Calculated properties

hydrogenated amorphous silicon carbonitride (a-SiCN:H, 39 at.% H, Si36N22C28H54 cell), reaction Si-CH3 + H2 → Si-H + CH4 of one molecule with one Si-CH3 bond, for cleavage of one typical Si–C bond of length 1.88 Å, Si center bound to 4 C, departing C bound to 3 H and 1 Si, angles at C of 107°, 113° and 115° to the bond; r2SCAN+rVV10 (remark: not checked against measurements; the glass is a bond-switching model); ΔE(free molecule + empty glass → pre-reaction complex): -0.11 eV
low-k organosilicate glass (SiCOH) with a 2:3 CH3:Si ratio (Si27C18O45H54 supercell), reaction Si-O + H2S → Si-SH + H-O of one molecule with one Si-O bond, site selected as typical, Si–O distance 1.63 Å, first shell of 3 O and 1 C for the attacked Si and 2 Si for the leaving O, Si–O–Si = 148°; PBE0-D3(BJ) on r2SCAN+rVV10 geometries (remark: not checked against measurements; the glass is a bond-switching model); ΔE(free molecule + empty glass → pre-reaction complex): -0.04 eV
a-SiC:H (42 at.% H, Si40C44H60), reaction Si-CH3 + NH3 → Si-NH2 + CH4 of one molecule with one Si-CH3 bond, for cleavage of one typical Si–C bond of length 1.88 Å, Si center bound to 4 C, departing C bound to 3 H and 1 Si, angles at C of 106°, 108° and 120° to the bond; r2SCAN on r2SCAN+rVV10 geometries (remark: not checked against measurements; the glass is a bond-switching model); ΔE(free molecule + empty glass → pre-reaction complex): 0.23 eV